First-principles data

Crystal & Symmetry & System & Functional & Remark & Highest Γ-point phonon frequency [cm⁻¹] \\
\hline
CaLaPt & Cmcm & - & PBEsol & without LO-TO splitting & 181 \\
potassium fluoroselenite & P2$_{1}$/m & -0.8% uniaxial strain along [100] & PBEsol & without LO-TO splitting & 880 \\
HfTiO & P3m1 & on the lattice of HfZrO & MACE-MPA-0 (machine-learned potential) & without LO-TO splitting & 247 \\
Cd3Hg2Se5 & I-4m2 & +1% uniaxial strain along [100] & PBEsol & without LO-TO splitting & 186 \\
Ru$_{2}$CuAl$_{3}$ & Cmmm & at 7.5 GPa & HSE06 & without LO-TO splitting & 416 \\
Cs$_{3}$KTe$_{2}$ & P$\bar{4}$m2 & - & PET-OMAD-S (machine-learned potential) & without LO-TO splitting & 89 \\
1T-tantalum(IV) telluride & P$\bar{3}$m1 & - & rev-vdW-DF2 & without LO-TO splitting & 210 \\
BaCaAsBr & R$\bar{3}$m & - & r2SCAN & without LO-TO splitting & 208 \\